GGA-PBE predicts that Co2Cu2InAl [P-6m2] has a magnetization M of 0.32 μB per atom.
GGA-PBEsol gives CrWN2 [P-6m2] a magnetization M of 0.13 μB per atom.
r²SCAN predicts that Fe3ZnMn4O12 [R-3] has a magnetization M of 1.50 μB per atom.
PBE+U gives NaMnSbO4 [P4_322] a magnetization M of 0.00 μB per atom.
LDA gives FeCoGe2 [P2_1] (on the lattice of FeCoSi2) a magnetization M of 0.24 μB per atom.
GGA-PBE gives Nb2VRh9 [P6_3/mmc] a magnetization M of 0.00 μB per atom.
SCAN gives PbVO3 [P4mm] a magnetization M of 0.00 μB per atom.
r²SCAN predicts that Rb2OsCl3Br3 [Fmm2] (on the lattice of K2OsCl3Br3) has a magnetization M of 0.22 μB per atom.
PBE+U predicts that Gd2RhCuZn2 [Pnma] has a magnetization M of 2.45 μB per atom.
optB88-vdW gives manganese diboride [P6/mmm] (-1.2% biaxial strain in the (11-20) plane) (remark: not the ground state) a magnetization M of 0.58 μB per atom. Experimentally, unstrained MnB2 (AlB2 type, P6/mmm) has a saturation moment per atom of 0.0633 μB.
GGA-PBE predicts that Mg3V5Fe [C2] has a magnetization M of 0.08 μB per atom.
GGA-PBEsol gives MnFePtNi9 [Amm2] (+2.4% biaxial strain in the (001) plane, other dimensions held) a magnetization M of 1.02 μB per atom.